First-principles data

diamond-cubic germanium (Fd$\bar{3}$m, #227), oxygen–sulfur complex (O$_{\mathrm{i}}$–S$_{\mathrm{Ge}}$), at the measured lattice, charge +1, spin 1/2, about C1 symmetry, nucleus: Ge with 4 Ge at 2.44 to 2.45 Å, 3.92 Å from the atom with the most spin; r²SCAN on HSE06 geometries; net unpaired spin inside the atomic Voronoi polyhedron 0.033 electrons
c-silicon, antimony–gold complex (Sb$_{\mathrm{Si}}$–Au$_{\mathrm{Si}}$), charge 0, spin 1, about C3v symmetry, nucleus: Si with 4 Si at 2.36 Å, 5.9 Å from the atom with the most spin, mean of 6 alike; hybrid DFT (HSE06) (remark: the ground state is unsure); net unpaired spin inside the atomic Voronoi polyhedron 0.034 electrons; s-projected spin magnetization within the atom's PAW sphere 0.003 electrons; integrated p spin density inside the atomic PAW sphere 0.013 electrons; N$_d$↑ − N$_d$↓ in the atom's PAW sphere 0.001 electrons
4H-silicon carbide, iridium interstitial defect, 4H polytype, charge 0, spin 1/2, about C1 symmetry, nucleus: Si with 4 C at 1.80 to 1.89 Å, 5.38 Å from the atom with the most spin; PBEsol on HSE06 geometries; net unpaired spin inside the atomic Voronoi polyhedron 0.007 electrons
ordered Hf$_{0.5}$Zr$_{0.5}$O$_2$ (Pc, #7), yttrium–carbon complex (Y$_{\mathrm{Zr}}$–C$_{\mathrm{O}}$), polar orthorhombic phase, Hf and Zr in alternate (001) planes, charge 0, spin 1/2, on the O site with 2 Hf and 1 Zr at a mean 2.11 Å, about C1 symmetry, nucleus: Y with 7 O at 2.16 to 2.99 Å and 1 C at 2.52 Å, part of the defect, 2.52 Å from the atom with the most spin; hybrid DFT (HSE06) (remark: this charge is never the stable one); net unpaired spin inside the atomic Voronoi polyhedron 0.051 electrons; s-projected spin magnetization within the atom's PAW sphere 0.007 electrons; integrated p spin density inside the atomic PAW sphere 0.027 electrons; N$_d$↑ − N$_d$↓ in the atom's PAW sphere 0.043 electrons; f component of the site's PAW-sphere spin magnetisation 0.006 electrons
cassiterite (stannic oxide), nitrogen–indium complex (N$_{\mathrm{O}}$–In$_{\mathrm{Sn}}$), charge +3, spin 1/2, about C1 symmetry, nucleus: Sn with 6 O at 2.02 to 2.24 Å, 3.1 Å from the atom with the most spin; hybrid DFT (HSE06); net unpaired spin inside the atomic Voronoi polyhedron 0.008 electrons; s-projected spin magnetization within the atom's PAW sphere 0.005 electrons; integrated p spin density inside the atomic PAW sphere 0.005 electrons; N$_d$↑ − N$_d$↓ in the atom's PAW sphere 0.003 electrons
ferroelectric orthorhombic hafnium dioxide, lanthanum replacing hafnium, charge 0, spin 1/2, about C1 symmetry, nucleus: La with 8 O at 2.29 to 2.97 Å, part of the defect, 2.32 Å from the atom with the most spin; hybrid DFT (HSE06) (remark: a lower, rearranged state exists; the electron may be partly the host's own); net unpaired spin inside the atomic Voronoi polyhedron 0.031 electrons; s-projected spin magnetization within the atom's PAW sphere 0.004 electrons; integrated p spin density inside the atomic PAW sphere 0.020 electrons; N$_d$↑ − N$_d$↓ in the atom's PAW sphere 0.006 electrons; f component of the site's PAW-sphere spin magnetisation 0.005 electrons
hexagonal lanthanum(III) oxide (P$\bar{3}$m1, #164), vacancy–zirconium complex (V$_{\mathrm{O}}$–Zr$_{\mathrm{La}}$), charge 0, spin 1/2, on the O site with 4 La at a mean 2.39 Å, about Cs symmetry, nucleus: La with 6 O at 2.34 to 2.78 Å, 3.76 Å from the atom with the most spin; r²SCAN on HSE06 geometries (remark: this charge is never the stable one); net unpaired spin inside the atomic Voronoi polyhedron 0.114 electrons
zinc blende gallium(III) phosphide, zinc–oxygen complex (Zn$_{\mathrm{Ga}}$–O$_{\mathrm{P}}$), charge -1, spin 1/2, about Cs symmetry, nucleus: P with 4 Ga at 2.36 to 2.37 Å, 6.0 Å from the atom with the most spin, mean of 2 alike; DD-PBE0 on HSE06 geometries (remark: this charge is never the stable one); net unpaired spin inside the atomic Voronoi polyhedron 0.018 electrons
rutile titania, ruthenium replacing titanium, charge 0, spin 1, about D2h symmetry, nucleus: Ti with 6 O at 1.91 to 1.99 Å, 2.93 Å from the atom with the most spin, mean of 2 alike; PBEsol on HSE06 geometries; net unpaired spin inside the atomic Voronoi polyhedron -0.002 electrons
monoclinic zirconium oxide (P2$_1$/c, #14), chlorine–carbon complex (Cl$_{\mathrm{O}}$–C$_{\mathrm{O}}$), charge 0, spin 1/2, on the O site with 4 Zr at a mean 2.21 Å and the O site with 3 Zr at a mean 2.09 Å, about C1 symmetry, nucleus: C with 4 Zr at 2.20 to 2.31 Å and 1 Cl at 2.49 Å, part of the defect and with the most spin; r²SCAN on HSE06 geometries (remark: this charge is never the stable one); net unpaired spin inside the atomic Voronoi polyhedron 0.647 electrons
zinc blende gallium(III) arsenide, hydrogen–boron complex (H$_{\mathrm{i}}$–B$_{\mathrm{Ga}}$), charge 0, spin 1/2, about C3v symmetry, nucleus: Ga with 4 As at 2.43 to 2.45 Å, 2.43 Å from the atom with the most spin, mean of 3 alike; hybrid DFT (HSE06); net unpaired spin inside the atomic Voronoi polyhedron 0.007 electrons; s-projected spin magnetization within the atom's PAW sphere -0.004 electrons; integrated p spin density inside the atomic PAW sphere -0.008 electrons; N$_d$↑ − N$_d$↓ in the atom's PAW sphere 0.010 electrons
α-aluminium oxide, yttrium–nitrogen complex (Y$_{\mathrm{Al}}$–N$_{\mathrm{O}}$), charge 0, spin 1/2, about C1 symmetry, nucleus: Y with 5 O at 2.06 to 2.28 Å and 1 N at 2.31 Å, part of the defect, 2.31 Å from the atom with the most spin; PBEsol on HSE06 geometries; net unpaired spin inside the atomic Voronoi polyhedron 0.027 electrons
diamond (carbon), vacancy–beryllium complex (V$_{\mathrm{C}}$–Be$_{\mathrm{C}}$), charge -1, spin 1/2, about Cs symmetry, nucleus: C with 3 C at 1.50 to 1.53 Å and 1 Be at 1.81 Å, 2.97 Å from the atom with the most spin, mean of 2 alike; r²SCAN on HSE06 geometries; net unpaired spin inside the atomic Voronoi polyhedron -0.028 electrons